DFT results

According to DFT-r2SCAN, neutral Va_Mn (site 1 of 2) in Sr3Mn2FeO9 in #156 (simulation box of 45 atoms) (remark: doubtful) has an average DOS within approximately ±0.4 eV of the Fermi level of 0.379 states/eV per atom.
At the TM level, Sc substituting for Nb in D022 NbAl3 in I4/mmm (20% Sc) shows an average DOS within approximately ±0.4 eV of the Fermi level of 0.293 states/eV per atom.
According to DFT-r2SCAN, Ga substituting for Al in Pt2CuAl in I4/mmm (1 in 8) has an average DOS within approximately ±0.4 eV of the Fermi level of 0.241 states/eV per atom.
According to DFT-PBEsol, the MgPt5Zn4(101) surface in #123 (thickness t = 8.5 Å) has an average DOS within approximately ±0.2 eV of the Fermi level of 0.321 states/eV per atom.
According to DFT-PBEsol, MgLa2YO in #123 has an average DOS within approximately ±0.4 eV of the Fermi level of 0.825 states/eV per atom.
According to DFT-HSE06, neutral Ir_Al in CaIrAl4Si2 in #123 (32-atom supercell, referenced to the pure elements) (remark: doubtful: it includes the strain energy of another functional's geometry) has a formation energy of 0.16 eV.
According to DFT-r2SCAN, Co_Ru (site 2 of 2) in NbRu3 in #139 (1 out of 24) has an a of 3.848 Å, a c-axis length of 7.810 Å, a ⟨d⟩ from the doped site to its 12 NNs of 2.702 Å and a volume change per atom of -0.715 %.
According to DFT-PBEsol, a neutral Al vacancy in Ga2Al2P3As in C2 (32-atom cell) has an average nearest-neighbor outward relaxation at the defect site of -0.158 Å and a max. displacement of host atoms of 0.315 Å.
According to DFT-PBEsol, neutral Va_In (next to 6 Pd) in PdIn in #12 (simulation box of 30 atoms) has an average DOS within approximately ±0.4 eV of the Fermi level of 0.397 states/eV per atom.
At the MACE-MPA-0 (machine-learned potential) level, TaNb2CrN2 in #129 shows a polycrystalline shear modulus in the Voigt-Reuss-Hill approximation of 103.3 GPa, a Young's modulus E in the Hill approximation of 277.0 GPa, a c11 of 404.2 GPa, a c12 of 253.5 GPa, a c13 of 204.6 GPa and a c33 of 476.6 GPa.
According to DFT (LDA), a sheet of PtSSe in C2/m (4 layers) has a theoretical E_gap of 0.46 eV.
At the r2SCAN+D3(BJ)-ATM level, O_F (next to 2 Cd) in Rb2MgCdF6 in #123 (1 out of 18) (remark: doubtful) shows a theoretical largest energy gap near the Fermi level of 3.479 eV.
According to r2SCAN-L, a neutral Sn vacancy in WSnS4 in P-3m1 (48-atom cell, from the pure elements) (remark: doubtful: it includes the strain energy of another functional's geometry) has a formation energy of 3.14 eV.
At the optB88-vdW level, Ti3Co2Au3 in #189 shows an average DOS within approximately ±0.4 eV of the Fermi level of 0.742 states/eV per atom.
At the rVV10 level, an ultrathin sheet of TiMo2S3Se3 in #8 (2-layer-thick film) (remark: doubtful: the gap is so narrow that the bands may be crossed or inverted) shows a theoretical minimum direct energy gap of 0.227 eV.
According to DFT-HSE06, Sr_Ca (18-fold site) in CaPt3PdB in #191 (x_Sr = 25%) has an average DOS within approximately ±0.4 eV of the Fermi level of 0.349 states/eV per atom.
According to DFT-r2SCAN, the Hf8Sn(110) surface in #139 (thickness t = 13.4 Å) has an electron work function of 4.11 eV.
According to PET-OMat-S (machine-learned potential), Co4Si3Ge in #8 has a S-wave velocity of the polycrystalline material of 3.795 km/s and a Debye temperature derived from elastic moduli of 544.2 K.
At the r2SCAN+SOC level, the (10-10) surface of Ta4W5 in P-3m1 (15.7 Å film) shows a theoretical E_gap of 0.00 eV.
At the EAM (force field) level, AgAl3 in #59 shows a cell volume per atom of 16.7 A^3/atom.
According to DFT-r2SCAN, Mg_In (site 1 of 3) in Pt3In2 in #194 (1 out of 16) has a substitution energy E_sub of -0.32 eV.
According to DFT-r2SCAN, neutral Va_Te (site 1 of 4) in TiMo2Se2Te4 in #156 (simulation box of 36 atoms) (remark: doubtful: the moment doesn't fit the electron count, so bands are partly filled on this k-mesh) has a total magnetization of the cell of 0.696 Bohr magnetons and a largest local spin magnetic moment μ_spin of 0.078 Bohr magnetons.
At the rev-vdW-DF2 level, Sn3PtS5Se3 in #156 shows a theoretical largest energy gap near the Fermi level of 0.218 eV and a theoretical HOMO-LUMO gap of 0.218 eV.
According to SevenNet-l3i5+D3(BJ) (machine-learned potential), a neutral P interstitial in AlPS4 in C2/m (48-atom cell, from the pure elements) has a formation energy of 1.79 eV.
According to PBEsol+SOC, a slab cut parallel to the (0001) plane of Rh2Ni3 (~10 Å thick ({111} of the parent cubic lattice)) has an average DOS within approximately ±0.2 eV of the Fermi level of 1.747 states/eV per atom, a largest local spin magnetic moment μ_spin of 0.817 Bohr magnetons and a largest single-atom μ_orb (magnitude) of 0.062 Bohr magnetons.
At the DFT-PBEsol level, the Ti4MnIr(110) surface in #123 (thickness t = 8.5 Å) shows a mean distance to the closest neighbouring atom of 2.492 Å, a height difference between the highest and lowest nuclei in the film of 6.540 Å and a minimum nearest-neighbour distance of 2.411 Å.
At the PBEsol+DMFT level, a neutral Ti vacancy (site 1 of 5) in Ti5CrC2N4 in P1 (24-atom cell) shows a highest long-lived on-site d-electron moment in the paramagnetic (PM) phase of 2.330 Bohr magnetons and a largest unscreened (instantaneous) d-shell local moment of 2.759 Bohr magnetons.
At the DFT-r2SCAN level, Cd_Zn (site 2 of 2) in Zr4NiZn3 in #123 (1 out of 12) shows an a of 3.289 Å, a c-axis length of 13.34 Å, a ⟨d⟩ from the doped site to its 8 NNs of 2.947 Å and a volume change per atom of 1.184 %.
At the SCAN+rVV10 level, the (110) surface of CaIr2Sn2 in P4/nmm (8.7 Å film) shows an average DOS within approximately ±0.2 eV of the Fermi level of 0.540 states/eV per atom.
According to DFT-PBEsol, neutral Va_Cl in Fr2HCl in #166 (28-atom supercell, referenced to the pure elements) has a formation energy of 4.20 eV.
According to DFT-PBEsol, Pb_Ca in CaAl2O4 (calcium monoaluminate) in #11 (1 out of 4) has a substitution energy E_sub of 4.86 eV.
According to DFT-PBEsol, a substitutional vanadium impurity at the Au site in NiAs-type AuSn (1 out of 16) has an electron spin polarization in an energy window around E_F of 6.47 % and a largest local spin magnetic moment μ_spin of 1.975 Bohr magnetons.